First-principles data

When CrPtGa (P3m1) is calculated with r2SCAN (remark: doubtful: the cell is unstable against strain in DFT), the bulk modulus is 150 GPa. When Ca2Cu3Ga (R-3m) is calculated with r2SCAN, the bulk modulus is 69 GPa. When CS8Si3 (C2) is calculated with PBEsol, the bulk modulus is 25 GPa. We ran PET-MAD-S 1.6 (machine-learned potential) on Li2RaSe4Ti (I-42m) and found that its bulk modulus is 37 GPa. When As2BiCa4Cd2Sb (Cm) is calculated with PET-OMAD-S+D3(BJ) (machine-learned potential), the bulk modulus is 46 GPa. When Cs2H5In (P4/mmm) is calculated with PET-OMAD-S (machine-learned potential), the bulk modulus is 15 GPa. When Pd3Pt3V2 (Pmmm) is calculated with SevenNet-0 (machine-learned potential), the bulk modulus is 206 GPa. When In3LuO8Sr2 (R-3m) is calculated with PBEsol, the bulk modulus is 124 GPa. When C4H20B4Br2N2O6 (P-1) (at 3 GPa) is calculated with MACE-MPA-0+D3(BJ) (machine-learned potential), the bulk modulus is 30 GPa. When O6TaYZr (P-31c) is calculated with PBEsol, the bulk modulus is 158 GPa. We ran MACE-MPA-0 (machine-learned potential) on MoPt2Se5Te (Cm) (remark: doubtful: it relaxed to a cell whose proportions differ from the given one's by over 8%) and found that its bulk modulus is 27 GPa. We ran PET-OMat-S (machine-learned potential) on TiNi6Si (P4/mmm) and found that its bulk modulus is 204 GPa. When Lu4Co2NiZn (R-3m) (on the lattice of Sc4Co2NiZn) is calculated with PBEsol, the bulk modulus is 165 GPa. We ran MACE-MPA-0 (machine-learned potential) on V2Ni3Pd3 (Fmmm) (on the lattice of V2Pd3Au3) and found that its bulk modulus is 50 GPa. We ran HSE06 on MgNb2 (I4/mmm) and found that its bulk modulus is 97 GPa. We ran r2SCAN on Li3PSe4 (Pmn21) and found that its bulk modulus is 28 GPa. When IrLaPSi (P4/nmm) is calculated with HSE06, the bulk modulus is 116 GPa. When F4Ta (I4/mmm) is calculated with r²SCAN+rVV10, the bulk modulus is 60 GPa. When NbFe2 (Fd-3m) is calculated with PBEsol, the bulk modulus is 209 GPa. We ran MACE-MPA-0 (machine-learned potential) on CaIn3 (Pm-3m) (on the lattice of CaPb3) and found that its bulk modulus is 19 GPa. We ran PBEsol on AlAsIn2P2 (Cm) and found that its bulk modulus is 69 GPa. We ran SevenNet-l3i5 (machine-learned potential) on CaF6Li2Mg (R3) and found that its bulk modulus is 51 GPa. When Al5Co4Ir (P4/mmm) is calculated with r2SCAN, the bulk modulus is 208 GPa. We ran PET-MAD-S 1.6 (machine-learned potential) on Ag2AsCuSe4 (Ama2) and found that its bulk modulus is 39 GPa.